First-principles data

Formula & Space group & Case & Functional & Remark & Result \\
\hline
Th-Al compound ThAl$_{2}$ & Fd-3m & (111) facet & RPBE & on the Th side of (111), nearest to Al and Th & E$_{ads}$(dissociated CH$_{4}$, adjacent fragments, RPBE) 0.34 eV \\
InO(OH) & Pmn21 & - & DD-r²SCANH with spin-orbit coupling & - & excess of the smallest direct bandgap over the fundamental bandgap at the DD-r2SCANH level 0.00 eV \\
PbKOF & P4/nmm & - & HSE06+D3 & - & calculated minimum vertical gap between the valence and conduction bands 4.13 eV; mass per unit volume 5.38 g/cm3; energy relative to competing phases 106 meV/atom \\
sodalite-type Al$_{6}$Ca$_{4}$O$_{13}$ & - & - & r²SCAN & - & net magnetic moment μ 0.00 Bohr magnetons per atom \\
barium gold hydride (BaAuH) & P6$_{3}$/mmc & - & r²SCAN+rVV10 & - & mass per unit volume 8.38 g/cm3; energy relative to competing phases 150 meV/atom; cohesive energy (E$_{coh}$) 3.36 eV/atom; total DOS at the Fermi energy 0.26 per eV per atom \\
Ra2Ir & Fm-3m & (111) surface & r²SCAN+rVV10 & - & surface energy γ 0.45 J/m² \\
Ra-Pd-Tl compound Ra$_{2}$Pd$_{3}$Tl & Cm & - & r²SCAN & - & heat of formation -0.45 eV/atom \\
Pb$_{2}$TlBrCl$_{6}$ & P2$_{1}$/m & - & r²SCAN & - & electronic part of the relative permittivity at the r²SCAN level 4.32 \\
Zr5Ge2Si & Cmcm & - & r²SCAN & - & average volume per atom 19.7 Å^3/atom \\
Si: the Si(001) surface with 1 F added and 3 Si removed, structure cd9e57 & - & - & PBEsol & - & E$_{rel}$ (start = 0) -0.89 eV \\
Pr$_{2}$La$_{2}$O$_{4}$Se$_{3}$ & Amm2 & (100) facet & the study of adsorption in HSE06+D4 (starting from r²SCAN's structures) & - & E$_{ads}$(H) from HSE06+D4 0.17 eV \\
indium aluminum nitride (InAl$_{3}$N$_{4}$) & Pm & - & HSE06 & - & calculated minimum vertical gap between the valence and conduction bands 3.36 eV \\